Within derived from a search for surface states (r2SCAN), Ba2ZnN2 (space group I4/mmm) is found to have a share of the crystal's semilocal gap that the face keeps of 75 %.
Within derived from a search for surface states (r2SCAN), InGa₂N₃ (space group Cmc2₁) (remark: may differ on a face or cut of like energy) is found to have a share of the crystal's semilocal gap that the face keeps of 88 %.
Within derived from a search for surface states (r2SCAN), Ba₃In₂O₅Cl₂ (space group I4/mmm) is found to have a share of the crystal's semilocal gap that the face keeps of 100 %.
Within derived from a search for surface states (r2SCAN), calcite-type AlBO3 (space group R-3c) is found to have a share of the crystal's semilocal gap that the face keeps of 86 %.
Within derived from a search for surface states (r2SCAN), BaTa₂O₆ (space group Pbam) (remark: may differ on a face or cut of like energy) is found to have a share of the crystal's semilocal gap that the face keeps of 96 %.
Within derived from a search for surface states (r2SCAN), sulvanite-type Cu₃VSe₄ is found to have a share of the crystal's semilocal gap that the face keeps of 81 %.
stannite-type CuZn₂GaS₄ was studied in derived from a search for surface states (r2SCAN+rVV10) (remark: may differ on a face or cut of like energy), where its share of the crystal's semilocal gap that the face keeps equals 99 %.
Ba(ClO3)2 (space group Fdd2) was studied in derived from a search for surface states (r2SCAN) (remark: may differ on a face or cut of like energy), where its share of the crystal's semilocal gap that the face keeps equals 96 %.
Within derived from a search for surface states (r2SCAN+rVV10), Ba2CdTe3 (space group Pnma) (remark: may differ on a face or cut of like energy) is found to have a share of the crystal's semilocal gap that the face keeps of 95 %.
Within derived from a search for surface states (r2SCAN), Mg₃BN₃ (space group P6₃/mmc) is found to have a share of the crystal's semilocal gap that the face keeps of 86 %.
Within derived from a search for surface states (r2SCAN), Ba₂SrUO₆ (space group Fm3̄m) (remark: a learned potential puts a cut that couldn't be used 0.10 J/m² lower; the crystal distorts in a learned potential) is found to have a share of the crystal's semilocal gap that the face keeps of 68 %.
Within derived from a search for surface states (r2SCAN+rVV10), AlSbTe (space group Pnma) (remark: may differ on a face or cut of like energy) is found to have a share of the crystal's semilocal gap that the face keeps of 42 %.
chalcopyrite MgSiAs₂ was studied in derived from a search for surface states (r2SCAN) (remark: may differ on a face or cut of like energy), where its share of the crystal's semilocal gap that the face keeps equals 71 %.
Within derived from a search for surface states (r2SCAN+rVV10), CaAg₂Te₂ (space group P3̄m1) is found to have a share of the crystal's semilocal gap that the face keeps of 99 %.
Within derived from a search for surface states (r2SCAN), AgZnInTe3 (space group C2221) (remark: may differ on a face or cut of like energy) is found to have a share of the crystal's semilocal gap that the face keeps of 100 %.
ZnGaAsS (space group R3m) was studied in derived from a search for surface states (r2SCAN), where its share of the crystal's semilocal gap that the face keeps equals 100 %.